When Cs3NaBe2F8 in P-3m1 is calculated with r2SCAN, the electrons per atom (filled shells, Cs 5p) is 5.9, the band centre from the valence band top (filled shells, Cs 5p) is -4.45 eV, the electrons per atom (filled shells, F 2p) is 5.7 and the band centre from the valence band top (filled shells, F 2p) is -1.18 eV.

We ran r2SCAN on GaMg₂Ca in #63 and found that its electrons per atom (filled shells, Ga 4s) is 1.7, its band centre from the Fermi level (filled shells, Ga 4s) is -6.13 eV, its electrons per atom (filled shells, Ga 4p) is 3.8 and its band centre from the Fermi level (filled shells, Ga 4p) is -1.80 eV.

We ran r2SCAN on La8CoPd2 in C2/m and found that its electrons per atom (filled shells, Pd 4d) is 9.2 and its band centre from the Fermi level (filled shells, Pd 4d) is -3.54 eV.

We ran r2SCAN on AgAsS₂O₈ in #148 and found that its electrons per atom (filled shells, Ag 4d) is 10, its band centre from the valence band top (filled shells, Ag 4d) is -0.97 eV, its electrons per atom (filled shells, As 4s) is 1.9, its band centre from the valence band top (filled shells, As 4s) is -8.13 eV, its electrons per atom (filled shells, As 4p) is 1.4 and its band centre from the valence band top (filled shells, As 4p) is -6.59 eV.

We ran r2SCAN+rVV10 on RbTlPaBr6 in P-31c and found that its electrons per atom (filled shells, Rb 4p) is 6.0, its band centre from the valence band top (filled shells, Rb 4p) is -11.24 eV, its electrons per atom (filled shells, Tl 6s) is 2.0, its band centre from the valence band top (filled shells, Tl 6s) is -5.19 eV, its electrons per atom (filled shells, Tl 6p) is 0.7 and its electrons per atom (filled shells, Pa 6d) is 2.2.

We ran r2SCAN on Al₂Au₄Y₃ in #38 and found that its electrons per atom (filled shells, Y 4d) is 2.1, its band centre from the Fermi level (filled shells, Y 4d) is -2.65 eV, its electrons per atom (filled shells, Au 5d) is 9.5, its band centre from the Fermi level (filled shells, Au 5d) is -5.25 eV, its electrons per atom (filled shells, Al 3p) is 2.5 and its band centre from the Fermi level (filled shells, Al 3p) is -2.96 eV.

We ran r2SCAN on Y2Ni4InSn3 in P-4m2 and found that its electrons per atom (filled shells, In 5p) is 2.3, its band centre from the Fermi level (filled shells, In 5p) is -3.36 eV, its electrons per atom (filled shells, Sn 5s) is 1.4, its band centre from the Fermi level (filled shells, Sn 5s) is -7.99 eV, its electrons per atom (filled shells, Sn 5p) is 3.1 and its band centre from the Fermi level (filled shells, Sn 5p) is -3.14 eV.

When NiCa₂SbO₆ in #11 is calculated with r2SCAN+U, the electrons per atom (filled shells, O 2p) is 5.2 and the band centre from the Fermi level (filled shells, O 2p) is -2.34 eV.